First-principles data

Compound & Case & Functional & Remark & Result \\
\hline
gaseous Ni(CO)3(NCMe) & name: (acetonitrile)tricarbonylnickel & G0W0@ωB97X-D3(BJ)//ωB97X-D3(BJ) & not checked against measurements & ionisation energy of occupied level 1, counted from the highest, degenerate levels grouped 7.3 eV; ionisation energy of occupied level 2, counted from the highest, degenerate levels grouped 8.2 eV; ionisation energy of occupied level 3, counted from the highest, degenerate levels grouped 13.3 eV; ionisation energy of occupied level 4, counted from the highest, degenerate levels grouped 14.1 eV; ionisation energy of occupied level 5, counted from the highest, degenerate levels grouped 14.7 eV; ionisation energy of occupied level 6, counted from the highest, degenerate levels grouped 15.3 eV \\
gaseous CoCl(OH) & name: chloro(hydroxo)cobalt & G0W0@ωB97X-D3(BJ)//ωB97X-D3(BJ) & not checked against measurements & ionisation energy of occupied level 1, counted from the highest, degenerate levels grouped 10.5 eV; ionisation energy of occupied level 2, counted from the highest, degenerate levels grouped 11.3 eV; ionisation energy of occupied level 3, counted from the highest, degenerate levels grouped 11.6 eV; ionisation energy of occupied level 4, counted from the highest, degenerate levels grouped 11.7 eV; ionisation energy of occupied level 5, counted from the highest, degenerate levels grouped 11.9 eV; ionisation energy of occupied level 6, counted from the highest, degenerate levels grouped 12.0 eV \\
gaseous HfCl(OH)3 & name: chlorotrihydroxohafnium & G0W0@ωB97X-D3(BJ)//ωB97X-D3(BJ) & not checked against measurements & ionisation energy of occupied level 1, counted from the highest, degenerate levels grouped 11.3 eV; ionisation energy of occupied level 2, counted from the highest, degenerate levels grouped 11.8 eV; ionisation energy of occupied level 3, counted from the highest, degenerate levels grouped 12.1 eV; ionisation energy of occupied level 4, counted from the highest, degenerate levels grouped 12.3 eV; ionisation energy of occupied level 5, counted from the highest, degenerate levels grouped 12.7 eV; ionisation energy of occupied level 6, counted from the highest, degenerate levels grouped 12.9 eV \\
gaseous PbOCl2 & name: dichlorooxolead & G0W0@ωB97X-D3(BJ)//ωB97X-D3(BJ) & - & ionisation energy of occupied level 1, counted from the highest, degenerate levels grouped 10.9 eV \\
gaseous InOBr & name: bromooxoindium & G0W0@ωB97X-D3(BJ)//ωB97X-D3(BJ) & - & ionisation energy of occupied level 1, counted from the highest, degenerate levels grouped 9.8 eV \\
gaseous OsO4 & name: osmium tetroxide & G0W0@ωB97X-D3(BJ)//ωB97X-D3(BJ) & not checked against measurements & ionisation energy of occupied level 1, counted from the highest, degenerate levels grouped 12.8 eV; ionisation energy of occupied level 2, counted from the highest, degenerate levels grouped 13.6 eV; ionisation energy of occupied level 3, counted from the highest, degenerate levels grouped 15.0 eV; ionisation energy of occupied level 4, counted from the highest, degenerate levels grouped 17.4 eV; ionisation energy of occupied level 5, counted from the highest, degenerate levels grouped 17.6 eV; ionisation energy of occupied level 6, counted from the highest, degenerate levels grouped 30.8 eV \\
gaseous SiMe3(NHtBu) & name: (tert-butylamino)trimethylsilane & G0W0@ωB97X-D3(BJ)//ωB97X-D3(BJ) & - & ionisation energy of occupied level 1, counted from the highest, degenerate levels grouped 8.6 eV; ionisation energy of occupied level 2, counted from the highest, degenerate levels grouped 10.8 eV; ionisation energy of occupied level 3, counted from the highest, degenerate levels grouped 11.4 eV; ionisation energy of occupied level 4, counted from the highest, degenerate levels grouped 12.2 eV; ionisation energy of occupied level 5, counted from the highest, degenerate levels grouped 13.2 eV; ionisation energy of occupied level 6, counted from the highest, degenerate levels grouped 13.5 eV \\
gaseous OsH2 & name: osmium dihydride & G0W0@ωB97X-D3(BJ)//ωB97X-D3(BJ) & not checked against measurements & ionisation energy of occupied level 1, counted from the highest, degenerate levels grouped 7.9 eV; ionisation energy of occupied level 2, counted from the highest, degenerate levels grouped 8.8 eV; ionisation energy of occupied level 3, counted from the highest, degenerate levels grouped 9.5 eV; ionisation energy of occupied level 4, counted from the highest, degenerate levels grouped 9.6 eV; ionisation energy of occupied level 5, counted from the highest, degenerate levels grouped 11.6 eV; ionisation energy of occupied level 6, counted from the highest, degenerate levels grouped 11.9 eV \\
gaseous Pt(CO)2(NMe3) & name: dicarbonyl(trimethylamine)platinum & G0W0@ωB97X-D3(BJ)//ωB97X-D3(BJ) & not checked against measurements & ionisation energy of occupied level 1, counted from the highest, degenerate levels grouped 8.0 eV; ionisation energy of occupied level 2, counted from the highest, degenerate levels grouped 8.2 eV; ionisation energy of occupied level 3, counted from the highest, degenerate levels grouped 8.6 eV; ionisation energy of occupied level 4, counted from the highest, degenerate levels grouped 8.9 eV; ionisation energy of occupied level 5, counted from the highest, degenerate levels grouped 9.7 eV; ionisation energy of occupied level 6, counted from the highest, degenerate levels grouped 11.4 eV \\
gaseous InMe2(nBu) & name: butyldimethylindium & G0W0@ωB97X-D3(BJ)//ωB97X-D3(BJ) & - & ionisation energy of occupied level 1, counted from the highest, degenerate levels grouped 8.7 eV \\
gaseous PH(SiH3) & name: hydrido(silyl)phosphorus & G0W0@ωB97X-D3(BJ)//ωB97X-D3(BJ) & not checked against measurements & ionisation energy of occupied level 1, counted from the highest, degenerate levels grouped 9.6 eV; ionisation energy of occupied level 2, counted from the highest, degenerate levels grouped 10.2 eV; ionisation energy of occupied level 3, counted from the highest, degenerate levels grouped 10.6 eV; ionisation energy of occupied level 4, counted from the highest, degenerate levels grouped 12.2 eV; ionisation energy of occupied level 5, counted from the highest, degenerate levels grouped 12.8 eV; ionisation energy of occupied level 6, counted from the highest, degenerate levels grouped 13.1 eV \\
gaseous ScCl2(OtBu) & name: (tert-butoxo)dichloroscandium & G0W0@ωB97X-D3(BJ)//ωB97X-D3(BJ) & not checked against measurements & ionisation energy of occupied level 1, counted from the highest, degenerate levels grouped 10.8 eV; ionisation energy of occupied level 2, counted from the highest, degenerate levels grouped 11.1 eV; ionisation energy of occupied level 3, counted from the highest, degenerate levels grouped 11.5 eV; ionisation energy of occupied level 4, counted from the highest, degenerate levels grouped 11.6 eV; ionisation energy of occupied level 5, counted from the highest, degenerate levels grouped 12.1 eV; ionisation energy of occupied level 6, counted from the highest, degenerate levels grouped 12.5 eV \\
gaseous HfF4(PH3) & name: tetrafluoro(phosphine)hafnium & G0W0@ωB97X-D3(BJ)//ωB97X-D3(BJ) & not checked against measurements & ionisation energy of occupied level 1, counted from the highest, degenerate levels grouped 11.9 eV; ionisation energy of occupied level 2, counted from the highest, degenerate levels grouped 14.3 eV; ionisation energy of occupied level 3, counted from the highest, degenerate levels grouped 14.7 eV; ionisation energy of occupied level 4, counted from the highest, degenerate levels grouped 15.2 eV; ionisation energy of occupied level 5, counted from the highest, degenerate levels grouped 15.6 eV; ionisation energy of occupied level 6, counted from the highest, degenerate levels grouped 15.7 eV \\
gaseous RuBr4 & name: ruthenium tetrabromide & G0W0@ωB97X-D3(BJ)//ωB97X-D3(BJ) & not checked against measurements & ionisation energy of occupied level 1, counted from the highest, degenerate levels grouped 9.3 eV; ionisation energy of occupied level 2, counted from the highest, degenerate levels grouped 10.7 eV; ionisation energy of occupied level 3, counted from the highest, degenerate levels grouped 11.8 eV; ionisation energy of occupied level 4, counted from the highest, degenerate levels grouped 12.9 eV; ionisation energy of occupied level 5, counted from the highest, degenerate levels grouped 13.1 eV; ionisation energy of occupied level 6, counted from the highest, degenerate levels grouped 13.3 eV \\
gaseous B2Cl4 & name: diboron tetrachloride & G0W0@ωB97X-D3(BJ)//ωB97X-D3(BJ) & - & ionisation energy of occupied level 1, counted from the highest, degenerate levels grouped 11.0 eV; ionisation energy of occupied level 2, counted from the highest, degenerate levels grouped 12.2 eV; ionisation energy of occupied level 3, counted from the highest, degenerate levels grouped 12.5 eV; ionisation energy of occupied level 4, counted from the highest, degenerate levels grouped 13.1 eV; ionisation energy of occupied level 5, counted from the highest, degenerate levels grouped 13.7 eV; ionisation energy of occupied level 6, counted from the highest, degenerate levels grouped 15.1 eV \\